[HSE] zinc-blende SiGe (F-43m), hydrogen at an interstitial site, an ordered alloy, charge 0, spin 1/2, about C3v symmetry, nucleus: Si with 4 Ge at 2.40 to 2.41 Å and 1 H at 2.54 Å, 5.92 Å from the atom with the most spin, mean of 3 alike (remark: this charge is never the stable one; probably depends on the cell's size; sensitive to the k-mesh; the isotropic part lacks core polarization): isotropic ²⁹Si hyperfine coupling a = -0.55 MHz, axial ²⁹Si hyperfine coupling b (A∥ = a + 2b) = -2.49 MHz
[B3LYP-D4/C-PCM] the aqueous oxidation of the Si-Sb bond of SiH2(OH)-SbH2 (a cluster model of antimony-doped silicon) by H2O2, 3 further explicit waters, etchant at 1 mol/L, multistep oxidation (remark: this method missed its lab check): Gibbs energy rise at 25 °C (between the two points that set ωB97M-V's barrier) = 77.3 kJ/mol